Calculated properties

r²SCAN-D4//ωB97X-D3(BJ) run on gas-phase dissociative electron attachment e⁻ + AlCl(NEt2) → Al(NEt2) + Cl⁻ (remark: not checked against measurements) finished: thermochemical threshold energy at 0 K = 0.08 eV
r2SCAN run on amorphous InGaZnO4 (cooled at 270 K/ps), O atom (bonded to 2 In and 1 Zn; 3.64 Å from the defect) at interstitial H (charge -1; as a hydroxyl; nearest metals Ga at 2.5 Å, Zn at 2.6 Å, Ga at 2.6 Å, In at 2.8 Å and Ga at 3.0 Å) (remark: such values missed their lab check; a learned potential made the glass; metals trap two of the electrons, and in HSE06 such forms are almost never as stable as charge +1; includes a lasting rearrangement of the glass; the sign means little, as η is near 1) finished: quadrupole coupling C_Q of ¹⁷O = -5.26 MHz, field-gradient asymmetry η = 0.96